Simulation summary

Formula  System  Method  Remark  Energy of the proposed path's top less that on the clean surface, both relative to the gas [eV]
reaction Cu(hfac)(vtms)* → Cu(hfac)* + vtms* on Al-terminated θ-CuAl2(001) precovered with 5.5 C2H5 per nm²  1.83 nm² cell, hfac: hexafluoroacetylacetonate, vtms: vinyltrimethylsilane, SiC5H12  rev-vdW-DF2  this method missed its lab check on clean surfaces' barriers; the surface itself rearranges; no saddle was found on the path; it binds differently on the clean surface; the clean surface's value is doubtful  2.71